First-principles data

ωB97M-V without VV10//ωB97X-D3(BJ) gives gaseous ZrCp(NH2)3 (name: triamido(cyclopentadienyl)zirconium) a permanent electric dipole moment of 0.27 D. rev-vdW-DF2 gives gaseous Sn(tBu)2(C5H4NSe)2 (C5H4NSe has SMILES [Se-]c1ccccn1) (from the crystal with space group C2, 1 formula unit per primitive cell) a dipole moment magnitude of 4.04 D, a lowest harmonic wavenumber of 27 cm⁻¹, a Sn-Se bond length (avg.) of 2.671 angstrom and a Sn-C bond length (avg.) of 2.265 angstrom.